Calculations on Ce-doped polar orthorhombic Hf0.5Zr0.5O2 (Pca2₁) with Ce on 6.25% of cation sites (Hf15Zr15Ce2O64 SQS (one configuration), (111) film strained biaxially by -1%, collective polarization reversal, anions crossing the cation planes, Pbcm-mediated) with r²SCAN+rVV10 yield a cell volume per cation at the saddle point of 33.05 Å3 and a theoretical band gap (at the transition state) of 2.40 eV.
Calculations on wz-GaN:Mg,Si with 16.7% Mg and 16.7% Si as percentages of all cation sites ((0001) film, 0% epitaxial strain, one Ga32Mg8Si8N48 SQS supercell) with r²SCAN+rVV10 yield a volume per cation site of 22.23 Å3, a c/a ratio of 1.619, a mean wurtzite u value of 0.3781 and a half the trace of the in-plane stress tensor (tensile positive) of 0.0 GPa.
Calculations on wz-AlN:Be,Hf with 25% Be and 25% Hf as percentages of all cation sites (stress-free, Al24Be12Hf12N48 SQS supercell, one configuration) with r²SCAN+rVV10 yield a volume per cation site of 21.57 Å3, a c/a ratio of 1.502 and a mean wurtzite u value of 0.4007.
Calculations on wurtzite Al0.67Sc0.33N doped with Be on 6.25% of cation sites and charge-compensated by vacancies on 2.08% of the N sites (stress-free, Al29Sc16Be3N47 SQS supercell, one configuration) with r²SCAN+rVV10 yield a volume per cation site of 22.82 Å3, a c/a ratio of 1.531 and a mean wurtzite u value of 0.3968.
With r²SCAN+rVV10, we obtain for polar orthorhombic (Pca21) Hf0.5Zr0.5O2 with In on 18.8% of the cation sites and compensating vacancies on 4.69% of the O sites (stress-free, one quasi-random Hf13Zr13In6O61 cell, lowest unconstrained path found for polarization reversal in 32 formula units) (remark: the polar phase is strongly distorted; a more distorted form of the stress-free polar phase is lower) a cell volume per cation at the saddle point of 34.04 Å3 and a theoretical band gap (at the transition state) of 3.51 eV.
With r²SCAN+rVV10, we obtain for Sn-doped polar orthorhombic ZrO2 (Pca2₁) with Sn on 18.8% of cation sites (stress-free, Zr26Sn6O64 SQS supercell, one configuration) a volume per cation site of 34.06 Å3 and a ⟨δ_polar⟩ of the anions from fluorite sites of 0.246 Å.
Calculations on Zn-Si codoped zincblende GaN with 25% and 25% of the cations replaced, respectively (stress-free, Ga24Zn12Si12N48 SQS supercell, one configuration) with r²SCAN+rVV10 yield a volume per cation site of 21.64 Å3.
With r²SCAN+rVV10, we obtain for Al- and F-doped o-HfO2 (Pca2₁), Al on 6.25% of cation sites and F on 3.12% of anion sites (stress-free, Hf30Al2O62F2 SQS supercell, one configuration) a volume per cation site of 32.96 Å3 and a ⟨δ_polar⟩ of the anions from fluorite sites of 0.255 Å.
Calculations on polar orthorhombic (Pca21) HfO2 with Se on 6.25% of the anion sites (Hf32O60Se4 supercell, zero stress) with r²SCAN+rVV10 yield a volume per cation site of 34.64 Å3 and a ⟨δ_polar⟩ of the anions from fluorite sites of 0.372 Å.
Calculations on layered hexagonal (held flat) AlN with Sc on 25% of the cation sites (clamped to the wurtzite phase's (0001) plane at +2% biaxial strain, one quasi-random Al36Sc12N48 cell) with r²SCAN+rVV10 yield a volume per cation site of 20.44 Å3, a c/a ratio of 1.332 and a half the trace of the in-plane stress tensor (tensile positive) of -15.7 GPa.
Calculations on polar orthorhombic (Pca21) ZrO2 ((111) film at -1% biaxial strain, lowest unconstrained path found for polarization reversal in 32 formula units) with r²SCAN+rVV10 yield a cell volume per cation at the saddle point of 33.75 Å3 and a theoretical band gap (at the transition state) of 4.50 eV.
Calculations on Ge-doped polar orthorhombic ZrO2 (Pca2₁) with Ge on 6.25% of cation sites (Zr30Ge2O64 SQS (one configuration), (001) film strained biaxially by +1%, collective polarization reversal, anions crossing the cation planes, Pbcm-mediated) with r²SCAN+rVV10 yield a cell volume per cation at the saddle point of 33.25 Å3 and a theoretical band gap (at the transition state) of 3.77 eV.
With r²SCAN+rVV10, we obtain for h-BN-like AlN with 4.17% Cr substitution on the cation sublattice, layers constrained to be planar (stress-free, Al46Cr2N48 SQS supercell, one configuration) a volume per cation site of 19.46 Å3, a c/a ratio of 1.251 and an overall spin moment of the cell obtained from a parallel-spin initial guess of 6 μB.
With r²SCAN+rVV10, we obtain for polar orthorhombic (Pca21) ZrO2 with La on 6.25% of the cation sites and H on 3.12% of the anion sites (stress-free, one quasi-random Zr30La2O62H2 cell) a volume per cation site of 34.50 Å3 and a ⟨δ_polar⟩ of the anions from fluorite sites of 0.280 Å.
With r²SCAN+rVV10, we obtain for charge-compensated Al/Ce co-doped polar orthorhombic Hf0.5Zr0.5O2 (Pca2_1) with Al on 6.25% and Ce on 3.12% of cation sites and vacancies on 1.56% of O sites (zero external stress, single Zr15Hf14Al2CeO63 SQS cell, lowest-lying free (unconstrained) switching path found, 32-f.u. cell) a cell volume per cation at the saddle point of 33.57 Å3 and a theoretical band gap (at the transition state) of 2.20 eV.
With r²SCAN+rVV10, we obtain for anion-doped polar o-HfO2 with 6.25% of the anion sites occupied by N and 3.12% of the O sites vacant as charge compensation (mechanically free Hf32O58N4 cell, single-domain switching by way of Pbcm, oxygen traversing the cation layers) a cell volume per cation at the saddle point of 32.83 Å3 and a theoretical band gap (at the transition state) of 3.44 eV.